Formula  Space group  Case  Method  Remark  Result  experimental value
Hf2ZrO6  P-3m1  -  r²SCAN  -  hole conductivity effective mass (directional harmonic mean) 0.712 m_e  -
WMo3Te8  Pmm2  -  rev-vdW-DF2  doubtful  hole conductivity effective mass (directional harmonic mean) 1.507 m_e  -
Ga4HfO8  C2/m  lattice parameters set to Ga4GeO8 values  PBE0@PBE  -  theoretical VBM–CBM gap 5.9 eV  -
MoTa2VO8  Cm  biaxial ε_∥ = +1%, (001) plane  r²SCAN  -  total magnetic moment per atom 0.3 μ_B/atom  -
Ag6CSe  P-6m2  at 12 GPa  SCAN  -  DOS within ~0.2 eV of E_F 0.236 states/eV per atom  -
Ti7CN6  R-3m  uniaxial strain ∥ [0001]: +1.2%  GGA-PBE  -  a 3.004 Å; length of lattice vector c 52.30 Å; ρ 5.253 g/cm^3; average nearest-neighbor distance 2.130 Å; shortest N–X distance (X in the first shell) 2.127 Å; first-shell N bond distance (max.) 2.163 Å  -
BPO4  I222  -  HSE06@PBE  -  theoretical VBM–CBM gap 8.0 eV  -
HfZr3O8  P-42m  -  GGA-PBEsol  -  a 5.061 Å; length of lattice vector c 5.164 Å; ρ 7.284 g/cm^3; average nearest-neighbor distance 2.066 Å; shortest Zr–X distance (X in the first shell) 2.075 Å  -
AgSbSe2 (silver antimony selenide)  R-3m  -  PET-MAD-S 1.6 (machine-learned potential)  -  cell volume per atom 24 Å³ per atom  -
ScGaO3  R32  at 16 GPa  GGA-PBE  -  volumetric strain -7.226 %  -
MnFePBr  -  freestanding sheet  rSCAN  -  DOS within ~0.2 eV of E_F 0.657 states/eV per atom; spin polarisation near the Fermi level 27.16 %; largest single-site spin moment (m_max) 2.782 Bohr magnetons  -
Ga2SeS  -  freestanding sheet  GGA-PBE  -  theoretical VBM–CBM gap 2.0 eV  -
Ba3YNiO6  R-3c  -  PBE+U  -  total magnetic moment per atom 0.1 μ_B/atom  -
Mg5Hg2SeTe6  Imm2  -  PBE+D4  -  hole conductivity effective mass (directional harmonic mean) 0.477 m_e  -
HfZrO4 (HZO)  Cmmm  uniaxial strain ∥ [100]: +3%  WC  -  strain energy 13.01 meV/atom; σ (uniaxial, tension positive) 10.83 GPa  -
Pb3STe2  I4/mmm  uniaxial strain ∥ [001]: +1.2%  HSE06@PBE  -  theoretical E_g^dir 0.430 eV  -
Co2Cu2InGa  P-6m2  -  WC  -  N(E_F) 0.581 states/eV per atom; spin polarisation near the Fermi level -23.52 %; largest single-site spin moment (m_max) 1.098 Bohr magnetons  -
SnHf3C2Ge2  P3m1  -  PET-OMat-S (machine-learned potential)  -  ΔE_f -0.1 eV/atom  -
Ga4P3As  Pmm2  -  HSE  -  theoretical E_g^dir 2.124 eV  -
CdSnSb2  R3m  -4.5% biaxial strain in the (0001) plane, other dimensions held  SevenNet-l3i5 (machine-learned potential)  -  strain energy 40.03 meV/atom; mean in-plane stress σ_∥ (positive = tensile) -4.333 GPa  -
SnSi2C3  Imm2  -  GGA-PBEsol  doubtful  average ε_∞ 8.098; zero-frequency electronic refractive index (directional average) 2.846  -
Ti2Pt2GeSi  P-4m2  -  GGA-PBEsol  -  theoretical E_g^dir 0.895 eV  -
LiSiNO  Pca21  uniaxial strain ∥ [010]: -3.6%  GGA-PBE  -  average electron effective mass 0.49 m_e  -
SnPbHf2O6  Amm2  -  SevenNet-0+D3(BJ) (machine-learned potential)  -  lowest q = 0 optical phonon frequency ν_opt (minus sign if imaginary) -89.57 cm-1  -
Hf3ZrO8  P-4m2  biaxial ε_∥ = -2%, (100) plane  r²SCAN  -  cell volume per atom 11 Å³ per atom  -
HgMg3S3Te  Cm  -  GGA-PBEsol  -  average of the 4 shortest interatomic distances from the Mg site 2.528 Å  -
In3Ga2AlAs6  Cm  -  GGA-PBEsol  -  cell volume per atom 25 Å³ per atom  -
La2SSe2  P-6m2  +2.4% biaxial strain in the (10-10) plane  PET-MAD-S 1.6+D3(BJ) (machine-learned potential)  -  strain energy 6.401 meV/atom; mean in-plane stress σ_∥ (positive = tensile) 1.278 GPa  -
brookite TiO2  Pbca  +1.6% biaxial strain in the (010) plane  GFN1-xTB (tight binding)  doubtful  average electron effective mass 2.88 m_e  unstrained TiO2 (anatase, I41/amd): electron mass = 1 m_e (approximate)
KBiPb2O6  I-42m  -  r²SCAN  -  ΔE_f -1.1 eV/atom  -
K2SeBr6 (potassium hexabromoselenate)  Fm-3m  uniaxial strain ∥ [110]: +2%  HSE06@PBE  -  theoretical E_g^dir 2.823 eV  -
AsAlN2  P3m1  lattice parameters set to InAlN2 values  RPBE  -  DOS within ~0.2 eV of E_F 0.251 states/eV per atom  -